{"formula": "AlPd₂Mg₃Y₃", "sg": "P6̄2m, no. 189", "xc": "DFT-r2SCAN", "nearest neighbours (Mg–Al) [Å]": 2.79, "nearest neighbours (Mg–Pd) [Å]": 2.86, "nearest neighbours (Y–Pd) [Å]": 3.06}
{"formula": "PuLiBr₃", "sg": "P2₁/m, no. 11", "xc": "r2SCAN+U", "nearest neighbours (Li–Br) [Å]": 2.49, "nearest neighbours (Pu–Br) [Å]": 3.02}
{"formula": "Zn₈Cu", "sg": "I4/mmm, no. 139", "xc": "DFT-r2SCAN", "nearest neighbours (Zn–Zn) [Å]": 2.65, "nearest neighbours (Cu–Zn) [Å]": 2.67}
{"formula": "Au₂FrAs", "sg": "Cmcm, no. 63", "xc": "r2SCAN+rVV10", "nearest neighbours (Au–As) [Å]": 2.45, "nearest neighbours (Fr–Au) [Å]": 3.65}
{"formula": "Cu₂IrMg₃Y₃", "sg": "P6̄2m, no. 189", "xc": "DFT-r2SCAN", "nearest neighbours (Mg–Ir) [Å]": 2.73, "nearest neighbours (Mg–Cu) [Å]": 2.81, "nearest neighbours (Y–Ir) [Å]": 2.93}
{"formula": "Zn₁₀MgCa", "sg": "Pmmm, no. 47", "xc": "DFT-r2SCAN", "nearest neighbours (Zn–Zn) [Å]": 2.53, "nearest neighbours (Mg–Zn) [Å]": 2.89, "nearest neighbours (Ca–Zn) [Å]": 3.07}
{"formula": "CeAgNa₂Br₈", "sg": "P1̄, no. 2", "xc": "r2SCAN+rVV10", "nearest neighbours (Ag–Br) [Å]": 2.57, "nearest neighbours (Ce–Br) [Å]": 2.76, "nearest neighbours (Na–Br) [Å]": 2.85}
{"formula": "K₃SeF₇", "sg": "P4/mbm, no. 127", "xc": "DFT-r2SCAN", "nearest neighbours (Se–F) [Å]": 1.94, "nearest neighbours (K–F) [Å]": 2.62}
{"formula": "La2SiCl2", "sg": "P-3m1", "xc": "r2SCAN+rVV10", "nearest neighbours (La–Cl) [Å]": 2.94, "nearest neighbours (La–Si) [Å]": 3.08}
{"formula": "TaGdSi", "sg": "P4/nmm, no. 129", "xc": "DFT-r2SCAN", "nearest neighbours (Ta–Si) [Å]": 2.71, "nearest neighbours (Gd–Si) [Å]": 2.99}
{"formula": "Mg₄Ca₅Ba", "sg": "P4/mmm, no. 123", "xc": "DFT-r2SCAN", "nearest neighbours (Ca–Mg) [Å]": 3.43, "nearest neighbours (Ba–Ba) [Å]": 3.99}
{"formula": "In₃Au₂Y₂", "sg": "C2/m, no. 12", "xc": "DFT-r2SCAN", "nearest neighbours (Au–In) [Å]": 2.79, "nearest neighbours (Y–Au) [Å]": 3.04}
{"formula": "C13H10IN3O7", "sg": "P-1", "xc": "r2SCAN+rVV10", "nearest neighbours (H–N) [Å]": 1.02, "nearest neighbours (H–O) [Å]": 1.05, "nearest neighbours (C–H) [Å]": 1.08, "nearest neighbours (O–N) [Å]": 1.23, "nearest neighbours (C–O) [Å]": 1.24, "nearest neighbours (C–C) [Å]": 1.38}
{"formula": "GaPtPdTi", "sg": "I4̄m2, no. 119", "xc": "DFT-r2SCAN", "nearest neighbours (Pd–Ga) [Å]": 2.73, "nearest neighbours (Ti–Pd) [Å]": 2.73, "nearest neighbours (Ti–Pt) [Å]": 2.73}
{"formula": "KLi2AsBr6", "sg": "R-3", "xc": "r2SCAN+rVV10", "nearest neighbours (As–Br) [Å]": 2.65, "nearest neighbours (Li–Br) [Å]": 2.67, "nearest neighbours (K–Br) [Å]": 3.25}
{"formula": "Pd4AgSb", "sg": "C2/m", "xc": "DFT-r2SCAN", "nearest neighbours (Pd–Sb) [Å]": 2.80, "nearest neighbours (Pd–Ag) [Å]": 2.81, "nearest neighbours (Pd–Pd) [Å]": 2.81}